First-principles data

the gas-phase dissociative electron attachment e⁻ + SiMe(OH) → Si(OH)⁻ + CH3 / ωB97M-V//ωB97X-D3(BJ) (remark: not checked against measurements) / 0 K thermochemical limit for the reaction: 2.92 eV
gas-phase dissociative electron attachment e⁻ + Zr(NH2)3(NMe2) → Zr(NH2)2(NMe2)⁻ + NH2 / PBE0-D3(BJ)//ωB97X-D3(BJ) (remark: not checked against measurements) / 0 K thermochemical limit for the reaction: 4.04 eV
gas-phase ion-pair formation e⁻ + BaMe2 → BaMe⁺ + CH3⁻ + e⁻ / B2GP-PLYP-D3(BJ)//ωB97X-D3(BJ) (remark: not checked against measurements) / 0 K thermochemical limit for the reaction: 6.63 eV
gas-phase reaction e + CrI → Cr⁺ + I + 2e / r²SCAN-D4//ωB97X-D3(BJ) (remark: not checked against measurements; includes a large, rough spin-orbit shift) / 0 K thermochemical limit for the reaction: 9.96 eV
the gas-phase dissociative electron attachment e⁻ + InMe(iPr) → InMe⁻ + iPr / CCSD(T)//ωB97X-D3(BJ) (remark: not checked against measurements) / 0 K thermochemical limit for the reaction: 0.56 eV
the gas-phase dissociative ionization e⁻ + Fe(CO)3(NMe3) → Fe(CO)2(NMe3) + CO⁺ + 2 e⁻ / ωB97M-V//ωB97X-D3(BJ) (remark: not checked against measurements; spin-contaminated) / 0 K thermochemical limit for the reaction: 15.60 eV
the gas-phase ion-pair formation e⁻ + La(OH) → La⁺ + OH⁻ + e⁻ / r²SCAN-D4//ωB97X-D3(BJ) (remark: not checked against measurements; an atom's spin-orbit lowering may be too small) / 0 K thermochemical limit for the reaction: 9.11 eV
gas-phase dissociative electron attachment e⁻ + ZnEt(iBu) → Zn(iBu) + C2H5⁻ / B2GP-PLYP-D3(BJ)//ωB97X-D3(BJ) (remark: not checked against measurements) / 0 K thermochemical limit for the reaction: 3.11 eV